Computed values

LC-ωPBE run on Si dangling bond (Ge, O, Si back bonds) near the interface in HfO2/SiO2/Si0.75Ge0.25(001) strained to match Si, 0.6 Å into the Si0.75Ge0.25 from interface 1, the upper (001) face of Si0.75Ge0.25 against SiO2, total charge 0, reaction: Si• + H2O → Si-OH + H (remark: one path at one site in one model; the released atom ends up bonded, not free; an end point may not be fully relaxed; the path dips below its end; the products have a lower arrangement; not checked against measurements) finished: relative energy of the final state (zero: separated neutral dangling bond and H2O gas molecule) = -0.06 eV
HSE06 hybrid DFT run on near-interface Si dangling bond (two C and one O back-bonds) at SiO2/3C-SiC(001), 0.8 Å into the 3C-SiC from interface 1, total charge 0, reaction: Si• + H2O → Si-OH + H (remark: one path at one site in one model; the bonds that change differ from those named; the products have a lower arrangement; not checked against measurements) finished: relative energy of the final state (zero: separated neutral dangling bond and H2O gas molecule) = 1.66 eV